Simulation summary

Within B2GP-PLYP-D3(BJ)//ωB97X-D3(BJ), the gas-phase EI fragmentation of Ag(allyl) giving [allyl]⁺ + Ag + 2e⁻ (remark: not checked against measurements) is found to have a minimum energy thermochemically required for the reaction at 0 K of 9.27 eV.

Within PBE0-D3(BJ)//ωB97X-D3(BJ), the gas-phase dissociative electron attachment e⁻ + MoCl2(NMe2) → MoCl2⁻ + NMe2 (remark: not checked against measurements) is found to have a minimum energy thermochemically required for the reaction at 0 K of 0.94 eV.

Within CCSD(T)//ωB97X-D3(BJ), the gas-phase dissociative electron attachment e⁻ + Se(NH2)(NEtMe) → Se(NH2)⁻ + NEtMe (remark: not checked against measurements) is found to have a minimum energy thermochemically required for the reaction at 0 K of 0.61 eV.

Within CCSD(T)//ωB97X-D3(BJ), the gas-phase dissociative ionization e⁻ + ZnMe(CF3) → ZnMe + CF3⁺ + 2 e⁻ (remark: not checked against measurements) is found to have a minimum energy thermochemically required for the reaction at 0 K of 12.40 eV.

the gas-phase ion-pair formation e⁻ + HfBr(NMe2)2 → Hf(NMe2)2⁺ + Br⁻ + e⁻ was studied in B2GP-PLYP-D3(BJ)//ωB97X-D3(BJ) (remark: not checked against measurements), where its minimum energy thermochemically required for the reaction at 0 K equals 7.06 eV.

the gas-phase DEA reaction MoOClI + e⁻ → MoClI + O⁻ was studied in r²SCAN-D4//ωB97X-D3(BJ) (remark: not checked against measurements), where its minimum energy thermochemically required for the reaction at 0 K equals 5.24 eV.

the electron-impact fragmentation of HCOOH gas into the cation HOCO⁺ and the atomic anion H⁻ (parent molecule: formic acid) was studied in ωB97M-V//ωB97X-D3(BJ) (remark: not checked against measurements), where its minimum energy thermochemically required for the reaction at 0 K equals 11.44 eV.

the gas-phase dissociative electron attachment e⁻ + CH3CO → CMe⁻ + O (parent molecule: acetyl radical) was studied in ωB97M-V//ωB97X-D3(BJ) (remark: not checked against measurements), where its minimum energy thermochemically required for the reaction at 0 K equals 7.33 eV.

Within B2GP-PLYP-D3(BJ)//ωB97X-D3(BJ), the gas-phase dissociative ionization e⁻ + GeHBr3 → GeHBr2 + Br⁺ + 2 e⁻ (remark: not checked against measurements) is found to have a minimum energy thermochemically required for the reaction at 0 K of 14.95 eV.

Within CCSD(T)//ωB97X-D3(BJ), the gas-phase dissociative electron attachment e⁻ + BO(OH) → BO⁻ + OH (remark: not checked against measurements) is found to have a minimum energy thermochemically required for the reaction at 0 K of 3.53 eV.

the dissociative (e,2e) reaction of gas-phase AuCl(C2H4) leading to neutral Au(C2H4) and the Cl⁺ ion was studied in B2GP-PLYP-D3(BJ)//ωB97X-D3(BJ) (remark: not checked against measurements), where its minimum energy thermochemically required for the reaction at 0 K equals 17.36 eV.

the gas-phase dissociative ionization e⁻ + ZnEt(OSiH3) → Zn(OSiH3) + C2H5⁺ + 2 e⁻ was studied in r²SCAN-D4//ωB97X-D3(BJ) (remark: not checked against measurements), where its minimum energy thermochemically required for the reaction at 0 K equals 11.08 eV.